AlN with dual cation substitution by Li (16.7%) and P (16.7%) in the layered-hexagonal (h-BN-type) phase, layers held planar, stress-free, one quasi-random Al32Li8P8N48 cell
functional: r2SCAN+rVV10
remark: not checked against measurements
lattice parameter a: 3.276 angstrom
unit-cell edge c: 4.102 angstrom

zinc-blende-type GaN alloyed with Nd at a cation fraction of 25%, stress-free, one quasi-random Ga36Nd12N48 cell
functional: LDA
remark: not checked against measurements
lattice parameter a: 4.678 angstrom